orthorhombic Ta3Si5 (space group Pmmm, no. 47) | DFT (PBE) | density: 9.169 g/cm³ | mean distance to the nearest neighbour: 2.564 Å | lattice constant a: 3.535 Å | lattice constant b: 3.556 Å | lattice constant c: 9.841 Å | mean distance from the Si site to its 8 nearest neighbours: 2.638 Å